We ran r²SCAN on Hg₅K₆O₈ in C2/m, No. 12 and found that its formation energy is -1.00 eV per atom.

We ran r²SCAN on Na3AsS4 in P-421c and found that its density is 2.57 g/cm³, its energy above competing phases is -31 meV/atom and its cohesive energy is 3.17 eV/atom.

When CuKTe₃Th in Cmcm, No. 63 is calculated with HSE, the calculated least direct gap is 1.74 eV.

We ran r²SCAN on zavaritskite (BiOF) in P4/nmm and found that its density is 9.31 g/cm³, its energy above competing phases is -23 meV/atom and its cohesive energy is 3.94 eV/atom. Measurements on it find a density of 9.21 g/cm³ (zavaritskite, from X-ray cell).

We ran r²SCAN on GaH₄Na in I4₁/a, No. 88 and found that its magnetic moment is 0.00 μB per atom.

When LiSr2Mg2N3 in C2/c is calculated with GGA-PBE, the density is 3.23 g/cm³, the energy above competing phases is 93 meV/atom and the cohesive energy is 3.48 eV/atom.

We ran r²SCAN on ordered Sr₀.₅Ca₀.₅CO₃ in R3̄, No. 148 and found that its formation energy is -2.43 eV per atom.

We ran r²SCAN on Gd₃O₃Sb in C2/m, No. 12 and found that its largest atomic moment is 6.85 μB.

When NaEuO2 in R-3m is calculated with r2SCAN+rVV10, the formation energy is -2.63 eV per atom.

We ran GGA-PBE on CoFeO₆Ti₂ in R3, No. 146 and found that its volume is 10.4 Å³ per atom.

When Bi₂ClGdO₄ in P4/mmm, No. 123 is calculated with r²SCAN, the largest atomic moment is 6.89 μB, the magnetisation is 0.00 T and the lead of parallel spins over the best other order is -1 meV per magnetic atom.

When BaLaTl2 in Fm-3m is calculated with r2SCAN+rVV10, the magnetic moment is 0.00 μB per atom.

We ran r²SCAN on SrMnAs2 in P21/m and found that its volume is 23.4 Å³ per atom.

When orthorhombic SrSnO3 in Pnma is calculated with r²SCAN, the density is 6.37 g/cm³, the energy above competing phases is -39 meV/atom and the cohesive energy is 5.20 eV/atom. Experimentally, SrSnO3 (Pnma) has a density of 6.56 g/cm³ (orthorhombic, powder, X-ray density).

We ran r²SCAN on C₂MoTi in I4₁/amd, No. 141 and found that its volume is 10.2 Å³ per atom.

We ran r²SCAN on ClCo₂H₃O₃ in R3̄m, No. 166 and found that its density is 3.51 g/cm³, its energy above competing phases is -8 meV/atom and its cohesive energy is 4.03 eV/atom.